Calculated properties

| Crystal | Case | Theory | Remark | Result |
|---|---|---|---|---|
| gas-phase dissociative ionization e⁻ + W(vinyl)Cl5 → W(vinyl)Cl4⁺ + Cl + 2 e⁻ | - | PBE0-D3(BJ)//ωB97X-D3(BJ) | not checked against measurements | reaction threshold energy from thermochemistry at 0 K 10.02 eV |
| gas-phase dissociative ionization e⁻ + NHtBu → NtBu + H⁺ + 2 e⁻ | parent molecule: tert-butylaminyl radical | B2GP-PLYP-D3(BJ)//ωB97X-D3(BJ) | not checked against measurements | reaction threshold energy from thermochemistry at 0 K 17.15 eV |
| amorphous Ga-Zn mixed oxide with a molar Ga-to-Zn ratio of 2:1 | metal with a share of the trapped electrons at interstitial H (charge -1; with two electrons trapped on metals) | HSE06 ΔSCF on r2SCAN geometries | not checked against measurements; a learned potential made the glass; most sites include a lasting rearrangement of the glass; most sites are probably less stable than at charge +1 | 1σ spread of the Ga 2p core-level binding-energy shift over 7 sites where that atom is Ga 0.25 eV |
| pair of neutral Cl and Hf atoms in vacuum | lowest electronic state found, head-on collision, by centre-of-mass energy | scalar-relativistic PBE0 | not checked against measurements; lacks spin-orbit coupling, which matters here | minimum interatomic separation R_min in a collision at 1 eV 1.721 Å; minimum interatomic separation R_min in a collision at 3 eV 1.665 Å; minimum interatomic separation R_min in a collision at 10 eV 1.532 Å; minimum interatomic separation R_min in a collision at 30 eV 1.331 Å; minimum interatomic separation R_min in a collision at 100 eV 1.059 Å |
| amorphous Al2O3 surface at a coverage of 7.2 OH per nm² | surface O atom (bonded to H and Al, and to Al of the adsorbate; 0.1 Å below the adsorbate-free surface's top heavy atom) beside intact adsorbed AlCl3, coverage 0.90 per nm² | r2SCAN+rVV10 | one small patch, and a learned potential made the glass; the surface is metastable, as it has a lower form; a bond of the surface opens | bond length d(O-H) 0.97 Å; bond length d(O-Al) 1.84 Å; oxygen–aluminum bond distance to the adsorbate 1.80 Å |
| amorphous SiO2 with 4.1 OH per nm² | full inhibitor layer of benzaldehyde (bound by benzaldehyde + H* → C7H7O*), 1.45 nm² cell, 3.4 molecules per nm² | optB88-vdW//r2SCAN+rVV10 | r2SCAN+rVV10 missed its lab check on layers' densities and losses; one patch of a glass that a learned potential made; the slab has a lower form; this layer may not form | average reaction energy per molecule -0.66 eV; ΔE for re-adding the most weakly bound molecule to the layer -0.69 eV |
| cyclo[CH(CH2CH3)CH2CH2CH2CH2CH2]* + * → cyclo[C(CH2CH3)CH2CH2CH2CH2CH2]* + H* over Ru(0001) | - | optB88-vdW//rev-vdW-DF2 | the same calculation in rev-vdW-DF2 missed its lab check | energy barrier for the surface reaction from the adsorbed initial state 1.07 eV; ETS relative to the gas-phase reactant 0.03 eV |
| Ge(OH) + F⁻ channel of DEA to gaseous GeF(OH) | - | r2SCAN-D4//ωB97X-D3(BJ) | not checked against measurements | reaction threshold energy from thermochemistry at 0 K 2.37 eV |